First-principles data

compound; system; functional; remark; result
amorphous Ga-Zn oxide (Ga:Zn = 5:1); "Ga atom (bonded to 4 O; to 5 O without the defect; 2.42 Å from the defect) at an O vacancy (charge +2; the missing O was bonded to 3 Ga; nearest metals Ga at 1.8 Å, Ga at 2.4 Å, Ga at 2.6 Å, Ga at 2.9 Å and Ga at 3.3 Å)"; HSE06 on r2SCAN geometries; "such values missed their lab check; a learned potential made the glass; includes a lasting rearrangement of the glass"; quadrupole coupling C_Q of ⁷¹Ga -24.2 MHz
amorphous In-Ga-O with In:Ga = 1:2; "Ga atom (bonded to 4 O; 3.46 Å from the defect) at an O vacancy (charge +2; the missing O was bonded to 2 In and 1 Ga; nearest metals In at 2.1 Å, Ga at 2.2 Å, In at 2.5 Å, In at 2.9 Å and In at 3.1 Å)"; HSE06 on r2SCAN geometries; "such values missed their lab check; a learned potential made the glass; includes a lasting rearrangement of the glass"; quadrupole coupling C_Q of ⁷¹Ga 15.5 MHz
amorphous Ga2O3; "Ga atom (with a share of the trapped electrons; neighbours O at 1.89, 1.89 and 2.01 Å; nearest metal Ga at 2.53 Å; 1.37 Å from the defect) at an O vacancy (charge 0; the missing O was bonded to 3 Ga; nearest metals Ga at 1.4 Å, Ga at 1.5 Å, Ga at 2.3 Å, Ga at 3.3 Å and Ga at 3.3 Å)"; LAK on r2SCAN geometries; "such values missed their lab check; a learned potential made the glass; the sign means little, as η is near 1"; "quadrupole coupling C_Q of ⁷¹Ga -25.5 MHz; field-gradient asymmetry η 0.86"
amorphous In-Ga-O with In:Ga = 1:5; "Ga atom (bonded to 4 O; 2.06 Å from the defect) at an O vacancy holding one H (charge +1; as H on metal; the missing O was bonded to 1 In and 2 Ga; nearest metals Ga at 1.9 Å, Ga at 2.1 Å, In at 2.2 Å, Ga at 3.6 Å and Ga at 3.6 Å)"; LAK on r2SCAN geometries; "such values missed their lab check; a learned potential made the glass; the sign means little, as η is near 1"; quadrupole coupling C_Q of ⁷¹Ga -23.3 MHz